DFT results

Zn2SnO4 (P4122) doped with 1.5×10^21 cm^-3 H on O sites (3.12% substitution), neutral periodic dopants (3 Zn, 1 Sn neighbours), undoped r2SCAN lattice, 1 site symmetry, no spin-orbit by HSE06 on r2SCAN geometries (remark: not checked against measurements) → doped-to-undoped band velocity ratio at the Fermi surface, corrected for supercell band folding 0.85, spectral weight of the band crossing EF after unfolding 79 %, H-derived fraction of the band at the Fermi level EF 1.0 %, host band weight on the substitution site before doping (at the Fermi surface) 1.6 %
α-quartz SiO2 [P3221], Sn on Si's site next to interstitial K, charge +1 by r²SCAN (remark: such values missed their lab check) → initial-state O 1s BE shift vs. pristine bulk (one atom, 3.4 Å from defect center) 0.95 eV, initial-state O 1s BE shift vs. pristine bulk (one atom, 3.5 Å from defect center) 1.08 eV, initial-state Si 2p core-level binding-energy shift relative to the perfect crystal (single atom 3.7 Å from the defect center, lower value of the 2 inequivalent sites at that distance) 0.92 eV, Si 2p BE shift vs. defect-free bulk in the initial-state approximation (single atom 3.7 Å from the defect centre, higher-valued of 2 environments at this distance) 1.07 eV, initial-state O 1s BE shift vs. pristine bulk (one atom, 3.7 Å from defect center) 1.19 eV, initial-state O 1s BE shift vs. pristine bulk (one atom, 4.1 Å from defect center) 0.99 eV
MoO2Cl2 on F-capped TiN(111), one full F layer on the next layer's N sites, coverage 1.08 per nm², reacted: split into MoOFCl2 (with F from the surface, unbound) and O (on Ti), 1 Mo-O bond opened by rev-vdW-DF2 (remark: not checked against measurements; an idealized termination; other products may be lower) → reaction energy for chemisorption from the gas, with reaction at the surface (negative = exothermic) -0.91 eV
zinc-blende GaAs, Mn substitutional on Ga (MnGa), charge -1, spin 5/2, about Td symmetry, nucleus: As with 4 Ga at 2.45 to 2.46 Å, 10.13 Å from the atom with the most spin, mean of 12 alike by PBEsol on HSE06 geometries → eQV_zz/h at the ⁷⁵As nucleus -3.17 MHz, spin density integrated over the atom's Voronoi cell 0.003 electrons
α-AlF3(01-12) at its sixfold-coordinated site, reaction Al* + F* + Ga(NMe2)3(g) → Al(NMe2)* + GaF(NMe2)2(g) at a top Al atom (originally bonded to 6 F), periodic surface cell, 1.92 nm² in area by ωB97M-V//r2SCAN+rVV10 (remark: not checked against measurements) → ΔE_rxn for the ligand-uptake step 0.43 eV
V_Al near the interface of coherently strained Al0.5Ga0.5N on GaN(0001), 6.0 Å inside Al0.5Ga0.5N, measured from interface 2 with the N-polar (000-1) face of GaN, bonded to 4 N by r²SCAN (remark: one site in one model; a metastable level in HSE06; the defect moves or rebonds away from this site; not converged with the cell's size; the same calculation in HSE06 missed its lab check) → Et − Ev (+3/+2), GaN 0.29 eV
bilayer of H-MoSTe (S-Mo-Te from the bottom) in AbA CaC stacking, stacking notation starts at the bottom, capitals mark anions by rev-vdW-DF2 (remark: not checked against measurements; rough, as the gap is nearly or fully closed; sensitive to the choice of valence shells) → energy relative to AbA BcB stacking 18.89 meV per unit cell, spacing of the atomic planes bounding the van der Waals gap 3.267 angstrom
bilayer of SnSSe (Se-Sn-S from the bottom) on SnSSe (S-Sn-Se from the bottom) in AbC BcA stacking, stacking notation starts at the bottom, capitals mark anions by HSE06-D3(BJ) on r2SCAN+rVV10 geometries (remark: not checked against measurements; sensitive to the layer spacing, which this method didn't relax) → total energy relative to the AbC AbC-stacked bilayer 18.07 meV per unit cell
one zirconium atom on an unsupported 1T-phase TiS2 monolayer with one sulfur vacancy on the upper side by HSE06+rVV10 on r2SCAN+rVV10 geometries (remark: not checked against measurements; the atom pulls one of the sheet's from its place; assumes that the spin changes freely; a lower state that displaces an atom of the sheet isn't counted) → ΔE‡ for passage through the sheet from the most stable site 1.23 eV
tetragonal P42/nmc ZrO2 (100) film sandwiched between Ni(001) electrodes under short-circuit conditions, 8 cation planes thick, polar-phase lattice imposed, pseudocubic Miller indices, fourfold axis in the interface plane along the polar phase's long axis, fcc nickel strained to the film, atomically sharp single-domain model by PBEsol on r2SCAN+rVV10 geometries (remark: not checked against measurements) → total energy referenced to the corresponding polar-phase capacitor 55 meV per formula unit, part of the energy relative to the polar capacitor that comes from the two interfaces and the field 0.18 J m⁻²
the reaction SiH2I2* → SiHI2* + H* on Si-terminated TaSi2(10-12) precovered with 7.9 CH3O per nm², 1.53 nm² cell by RPBE//rev-vdW-DF2 (remark: the surface itself rearranges; the layer rearranges into a lower form than its reference; the layer has a lower arrangement that the search missed; counts from the reactant's rearranged layer; the top may be too high, as its layer is in a higher form than the reactant's; the search may have missed a lower arrangement of the layer; may include a further rebuilding of the surface) → reverse barrier height, Eb,rev, from products at infinite separation on the surface 1.38 eV
4H-SiC, pair made of interstitial F and a Be substitutional on Si (F_{i}–Be_{Si}), 4H polytype, charge 0, spin 1/2, on the hexagonal site of Si, about Cs symmetry, nucleus: Si with 4 C at 1.85 to 1.91 Å, 1.85 Å from the atom with the most spin, mean of 2 alike by HSE (remark: the isotropic part lacks core polarization) → smallest-magnitude principal value of the ²⁹Si hyperfine tensor 29.2 MHz, intermediate-magnitude principal value of the ²⁹Si hyperfine tensor 30.0 MHz, ²⁹Si A-tensor eigenvalue of greatest magnitude 31.2 MHz
amorphous indium gallium zinc oxide with an atomic ratio of In:Ga:Zn = 10:1:1, In atom (bonded to 6 O; 3.89 Å from the defect) at interstitial H (charge -1; as a hydroxyl; nearest metals Ga at 2.5 Å, In at 2.7 Å, In at 2.9 Å, In at 2.9 Å and In at 2.9 Å) by LAK on r2SCAN geometries (remark: such values missed their lab check, which had only other elements; a learned potential made the glass; metals trap two of the electrons, and in HSE06 such forms are almost never as stable as charge +1) → ¹¹⁵In C_Q -152 MHz
bare bixbyite Y2O3(111), ligand transfer O* + SO2Cl2 → O-SO2Cl* + Cl*, which hands Cl to a top Y atom (originally bonded to 5 O), 1.94 nm² cell by r2SCAN+rVV10 (remark: not checked against measurements) → reactant adsorption energy before reaction (negative means binding) -1.13 eV, product energy with respect to the separated reactants -2.40 eV
inward N diffusion at stepped Mo(321), θ_N = 5.4 nm⁻² (3 atoms/cell), least-bound adatom, IS: lowest on-surface minimum, FS: lowest subsurface minimum at depth ≤ 2.15 Å, rest of the adlayer still adsorbed by rev-vdW-DF2 + harmonic transition-state theory (remark: not checked against measurements; a whole plane shifted sideways, so it may depend on the slab's size; the highest saddle may be that of a move along the surface; the saddle leads to a state with another adatom moved) → decadic logarithm of the 200 °C rate coefficient in s⁻¹ -5.7, decadic logarithm of the 300 °C rate coefficient in s⁻¹ -2.4, decadic logarithm of the 400 °C rate coefficient in s⁻¹ -0.1
wurtzite-structured ZnO(10-10) with no adsorbates, reaction InMe2* → InMe* + Me* (further dissociation; following InMe3 → InMe2* + Me*; the grafted In is bonded to two O of the surface), slab model with a 1.34 nm² lateral cell by transition-state theory on rev-vdW-DF2//r2SCAN+rVV10 (remark: not checked against measurements) → log10 of the rate constant in s⁻¹ at 100 °C 5.7, log10 of the rate constant in s⁻¹ at 200 °C 7.4, log10 of the rate constant in s⁻¹ at 300 °C 8.5, log10 of the rate constant in s⁻¹ at 400 °C 9.3
acidic Al–O hydrolysis (cluster: AlF2(H2O)-OAl(OH)2(H2O), model for: Al2O3, etchant: aq. H3O⁺), hydrolysis reaction, 3 additional explicit waters, etchant concentration 1 mol/L by PBE0-D3(BJ)/SMD//B3LYP-D4 (remark: this method missed its lab check; includes the metal's uptake of water; the metal may hold too few waters; forms with a further bridge, which can be much lower, were left out) → relative Gibbs free energy of the Al–O cleavage TS at 25 °C (separated reactants = 0) 2.0 kJ/mol, G(product complex) − G(separated reactants) at 25 °C -17.9 kJ/mol
heavily Te-doped InN (P6₃mc) at a doping level of 8.9×10²⁰ cm⁻³ (2.78% of N replaced), periodic dopants in the neutral charge state, lattice vectors of the r2SCAN-relaxed undoped host, spin-orbit effects omitted by r²SCAN (remark: the same calculation in HSE06 missed its lab check) → absorption-edge blueshift for the pristine host with as many added electrons and a uniform compensating background 1.728 eV, optical effective mass of the undoped host with the same number of electrons added in a jellium background 0.427 m₀, intraband plasma frequency of the pure host at equal electron doping with a homogeneous neutralizing background 1.70 eV
amorphous indium gallium zinc oxide with an atomic ratio of In:Ga:Zn = 2:3:1, O atom (neighbours Ga at 1.82 Å (which has 4 O), Ga at 1.84 Å (4 O), Zn at 2.09 Å (5 O)), melt-quench model no. 5, without defects, 1 eV smearing, energy calibration from the experimental ZnO peak position by LAK with a full core hole on r2SCAN geometries (remark: such values missed their lab check; a learned potential made the glass) → O K-edge absorption threshold (taken at a cross-section of 0.25 Mb) 532.29 eV, intensity-weighted mean energy of the O K-edge absorption (528–548 eV) 538.86 eV, energy of the 1st of 3 peaks in the oxygen K-edge X-ray absorption spectrum 534.7 eV, energy of the 2nd of 3 peaks in the O K-edge XANES 536.4 eV, oxygen K-edge NEXAFS peak position (3rd peak out of 3) 543.1 eV
reaction Co(tmeda)Cl2* → Co(tmeda)Cl* + Cl* on Co/Si-terminated CoSi(100) precovered with 14.1 Si per nm², 1.56 nm² cell, tmeda: tetramethylethylenediamine by optB88-vdW//rev-vdW-DF2 (remark: the same calculation in rev-vdW-DF2 missed its lab check on clean surfaces' barriers; the surface itself rearranges) → apparent activation energy relative to the gas-phase reactant -2.23 eV
cristobalite-like GeSe2 [I-42d], interstitial Mo (Mo_{i}) by HSE (remark: a lower state may be missing; this method missed its lab check on levels) → zero-phonon line energy E_ZPL for capture of an electron by the defect with charge +2 1.24 eV, relaxation energy E_rel (electron capture, initial charge +2) 0.18 eV, ⟨ħω⟩ (e⁻ capture, initial q = +2) 21 meV, lower-bound Huang-Rhys factor for capture of an electron by the defect with charge +2 8.9, classical energy barrier to non-radiative electron capture by the defect in charge state +2 1.54 eV, luminescence band maximum for radiative capture of an electron by the defect with charge +2 1.06 eV
amorphous InGaZnO4 surface with 6.9 OH groups per nm², band of the antisymmetric Hf-Cl stretch of Cl bonded to Hf (one mode per cell) at the reacting site after the step O-H* + O-HfCl3* → (O)2HfCl2* + HCl (earlier: HfCl4 binds at O-H and loses Cl as HCl), computational cell 1.2 nm² in area by r2SCAN+rVV10 (remark: not checked against measurements; one small patch, and a learned potential made the glass; the product may have lower forms) → IIR per cell (E ⊥ surface) 33 km/mol
rock-salt MgO, pair made of a N substitutional on O and a F substitutional on O (NO–FO), charge 0, atom: Mg with 1 N at 2.04 Å, 4 O at 2.04 to 2.13 Å and 1 F at 2.28 Å, 2.0 Å from the defect by r2SCAN ΔSCF (remark: such values missed their lab check, which had only other elements; the frozen core may make Mg's shifts 10 to 20% too large) → Mg 2p core-level shift relative to the perfect crystal -0.34 eV, initial-state Mg 2p binding-energy shift with respect to the pristine crystal -0.25 eV, core-hole screening component of the magnesium 2p XPS chemical shift vs. the defect-free crystal -0.09 eV
bare Pt(111), surface Pt atom (bonded to H and 9 Pt; level with the adsorbate-free surface's top heavy atom; one of 3 alike) beside the adsorbed product of the step Et* → CH2=CH2* + H* (earlier: Et is adsorbed alone), coverage 0.94 per nm² by r2SCAN on r2SCAN+rVV10 geometries (remark: the program warned about the relaxation's electronic state; the product may have lower forms) → Q_Bader of Pt (ground state) -0.04 e, final-state Bader charge of Pt, including the core-hole charge 0.03 e